Calculated properties

Calculations on amorphous Pb0.46Hf0.3Al0.24O1.42 with r2SCAN+rVV10 (remark: a learned potential made the glass) yield a mass per unit volume of 7.591 g/cc, an elastic modulus (E) of 62.7 GPa, a mean coordination of the cations of 4.93, an average bond length of 2.171 Å and a formation energy E_f of -2.62 eV per atom.

With r2SCAN with HSE06's shift, we obtain for amorphous Ge47Se39Te14 (remark: a learned potential made the glass; this method failed a lab check: Tauc gap, between like materials) a calculated Tauc optical gap of 0.726 eV.

With r2SCAN+rVV10, we obtain for amorphous Sb17Te68S15 (remark: a learned potential made the glass) a mass per unit volume of 5.467 g/cc, an elastic modulus (E) of 19.8 GPa, a mean coordination number of 2.39, an average bond length of 2.766 Å and a formation energy E_f of 0.0303 eV per atom.

With r2SCAN, we obtain for amorphous Ti54N38Mo8 (remark: a learned potential made the glass) a mass per unit volume of 5.368 g/cc, a mean coordination number of 9.96, an average bond length of 2.554 Å and a formation energy E_f of -1.18 eV per atom.

Calculations on amorphous B59N41 (3.486 g/cc) with r2SCAN+rVV10 (remark: a learned potential made the glass) yield an elastic modulus (E) of 739 GPa, a mean coordination number of 4.34, an average bond length of 1.579 Å, a formation energy E_f of -0.522 eV per atom and a hydrostatic stress (compression positive) of 43 GPa.

Calculations on amorphous Si49S51 with r2SCAN with HSE06's shift (remark: a learned potential made the glass; this method failed a lab check: Tauc gap, between like materials) yield a calculated Tauc optical gap of 2.37 eV.

With r2SCAN with HSE06's shift, we obtain for amorphous SiOxNy (N/(N+O) = 0.5) (remark: a learned potential made the glass) a calculated Tauc optical gap of 5.05 eV and a refractive index n at λ = 633 nm of 1.756.

Calculations on amorphous Nb0.36Hf0.34Zr0.3O2.18 with r2SCAN+rVV10 (remark: a learned potential made the glass) yield a mass per unit volume of 6.265 g/cc, an elastic modulus (E) of 100 GPa, a mean coordination of the cations of 6.10, an average bond length of 2.067 Å and a formation energy E_f of -3.35 eV per atom.

With r2SCAN, we obtain for amorphous As24Se45Si31 (remark: a learned potential made the glass) a dielectric constant κ (static) of 8.25.

With r2SCAN, we obtain for amorphous Sn0.8Zr0.14Ge0.06O2 (remark: a learned potential made the glass) a dielectric constant κ (static) of 16.0.

With r2SCAN+rVV10, we obtain for amorphous Si76P24 oxide (remark: a learned potential made the glass) a mass per unit volume of 2.350 g/cc, an elastic modulus (E) of 65.1 GPa, a mean coordination of the cations of 4.04, an average bond length of 1.603 Å and a formation energy E_f of -2.78 eV per atom.

With r2SCAN+rVV10, we obtain for amorphous Ge22Se78 (remark: a learned potential made the glass) a mass per unit volume of 4.185 g/cc, an elastic modulus (E) of 13.1 GPa, a mean coordination number of 2.44, an average bond length of 2.375 Å and a formation energy E_f of -0.116 eV per atom.